First-principles data

compound	case	method	remark	result
isolated neutral B–B atom pair	lowest state found, referenced to the free atoms	scalar-relativistic ωB97M-V	not checked against measurements	interaction energy (0.05 Å apart) 5357.8 eV; interaction energy (0.07 Å apart) 3455.4 eV; interaction energy (0.1 Å apart) 2108.1 eV; interaction energy (0.125 Å apart) 1516.7 eV; interaction energy (0.15 Å apart) 1139.4 eV; interaction energy (0.2 Å apart) 691.5 eV
neutral Cl atom interacting with a neutral Br atom in vacuum	lowest state found, referenced to the free atoms	scalar-relativistic r2SCAN	not checked against measurements	interaction energy (0.5 Å apart) 1170.3 eV; interaction energy (0.6 Å apart) 649.8 eV; interaction energy (0.7 Å apart) 394.4 eV; interaction energy (0.8 Å apart) 256.0 eV; interaction energy (0.9 Å apart) 169.6 eV; interaction energy (1 Å apart) 111.9 eV
an isolated pair of neutral Kr and Cd atoms	lowest electronic state found, relative to the separate atoms	scalar-relativistic MP2	not checked against measurements	interaction energy (0.45 Å apart) 3512.0 eV; interaction energy (0.5 Å apart) 2532.7 eV; interaction energy (0.6 Å apart) 1432.6 eV; interaction energy (0.7 Å apart) 867.4 eV; interaction energy (0.8 Å apart) 533.3 eV; interaction energy (0.9 Å apart) 326.8 eV
neutral Ga atom interacting with a neutral In atom in vacuum	lowest state found, referenced to the free atoms	scalar-relativistic LDA	not checked against measurements	interaction energy (0.7 Å apart) 702.3 eV; interaction energy (0.8 Å apart) 432.5 eV; interaction energy (0.9 Å apart) 272.4 eV; interaction energy (1 Å apart) 169.5 eV; interaction energy (1.1 Å apart) 105.1 eV; interaction energy (1.2 Å apart) 65.66 eV